Crystal & Symmetry & System & Method & Remark & Result \\
\hline
Y2Al3Si2 & C2/m & (010) face, Y2Al3Si2 termination above Y2Al3Si2 & DFT-r2SCAN & - & directionally averaged tensile surface stress 2.3 N/m \\
TlCuThSe3 & Cmcm & magnesium at the copper position (Mg_Cu) & r2SCAN+rVV10 with HSE06 band edges & further charges may be stable & (+1/0) defect level above the top of the valence band 2.02 eV; (+1/0) defect level below the bottom of the conduction band 0.24 eV \\
CsCl-type cesium iodide & Pm-3m & (211) face, a half-occupied layer of CsI termination above CsI & r2SCAN+rVV10 & - & surface energy per unit area 0.2 J m-2 \\
FePd5 & Cmmm & (110) face, Pd termination above Fe & DFT-r2SCAN & - & E_vac − E_F 4.5 eV \\